Q: What does r²SCAN give for ordered Sc3Se0.5S1.5 (space group P21/m, monoclinic)?
A: The scandium 3d occupation number per atom is 2.0, the centroid of the occupied Sc 3d PDOS (EF = 0) is -2.27 eV, the selenium 4p occupation number per atom is 4.6, the centroid of the occupied Se 4p PDOS (EF = 0) is -5.20 eV, the sulfur 3p occupation number per atom is 4.7 and the centroid of the occupied S 3p PDOS (EF = 0) is -5.45 eV.

Q: What does r2SCAN+rVV10 give for UBeCsSe3 (space group Cmcm, orthorhombic)?
A: The formation energy per atom is -1.3 eV per atom.